Calculated properties

Q: What does r2SCAN+U give for CaGd15Ti15SiO48 (space group P1)?
A: The G is 76 GPa and the Young's modulus E is 200 GPa.

Task: estimate the r2SCAN result for V9Hg2B16 (space group P-3m1).
Answer: average volume per atom 9.0 A^3/atom

Task: estimate the r2SCAN result for Mg2ZrSn2Se8 (space group P212121).
Answer: G 20 GPa and Young's modulus E 51 GPa

Q: What does PBEsol give for TaPtGa (space group F-43m)?
A: The mass density is 13.75 g/cm^3 and the E_hull (compound itself excluded from the hull) is -19 meV/atom.

Task: estimate the r2SCAN result for Ca(N3)2 (space group Fddd).
Answer: mass density 2.24 g/cm^3, E_hull (compound itself excluded from the hull) 78 meV/atom and energy of cohesion 4.60 eV/atom
As measured, it has a density of 2.2 g/cm³.

Q: What does r2SCAN+rVV10 give for CdAl2Te4 (space group Pmn21)?
A: The magnetization M is 0.00 μB per atom.

Task: estimate the r2SCAN result for Fe2Co2BAs2 (space group I4/m).
Answer: G 40 GPa and Young's modulus E 108 GPa

Q: What does r2SCAN give for FePd6Pt4Cd (space group P4/mmm)?
A: The mass density is 14.46 g/cm^3, the E_hull (compound itself excluded from the hull) is 102 meV/atom, the energy of cohesion is 4.54 eV/atom and the Fermi-level density of states is 1.05 per eV per atom.

Q: What does rev-vdW-DF2 give for Sn3Br4F8 (space group P21/c)?
A: The computed band gap is 1.46 eV.

Task: estimate the r2SCAN result for the (010) surface plane of LiZn2GaO4 (space group Pmn21).
Answer: surface formation energy 1.14 J/m²

Q: What does PBEsol give for LiCa2Ge3 (space group Fmmm)?
A: The bulk modulus B is 47 GPa.

Task: estimate the r2SCAN+U+rVV10 result for the (001) surface plane of Mn13Ge2I24 (space group P-1).
Answer: E_vac − E_VBM 5.39 eV

Q: What does HSE06 give for CuBe3AlO5 (space group R3m)?
A: The bulk modulus K at the HSE06 level is 209 GPa, the modulus of rigidity from HSE06 is 120 GPa and the modulus of elasticity (HSE06) is 303 GPa.

Q: What does r2SCAN give for Mg9In14GeS32 (space group P1)?
A: The G is 27 GPa and the Young's modulus E is 72 GPa.

Q: What does r2SCAN give for BaPd2Zn9 (space group I41/amd)?
A: The average vacancy-set energy is 0.90 eV.

Q: What does r2SCAN+rVV10 give for Ca2IrSi (space group R3m)?
A: The computed band gap is 0.00 eV.